crystal, system, method, remark, surface stress along the cell's 5.43 Å edge (positive if tensile) [N/m], surface stress perpendicular to the cell's 5.43 Å edge (positive if tensile) [N/m], magnitude of the shear surface stress along the cell's 5.43 Å edge [N/m]
"a free-standing (110) film of 8 cation layers cut from cubic (fluorite, Fm-3m) CeO2", with 2 HCl taken up on each face per 42 Å² cell, r2SCAN+rVV10, not checked against measurements, -1.18, 0.70, 0.03